{"formula": "non-crystalline InGaZnO4", "case": "O atom (bonded to 2 In and 1 Ga; 2.94 Å from the defect) at an O vacancy (charge 0; the missing O was bonded to 1 In and 3 Zn; nearest metals Zn at 1.6 Å, Zn at 1.8 Å, In at 1.9 Å, Zn at 2.5 Å and Ga at 3.3 Å)", "xc": "HSE06 on r2SCAN geometries", "remark": "such values missed their lab check; a learned potential made the glass", "C_Q(¹⁷O) [MHz]": 5.07}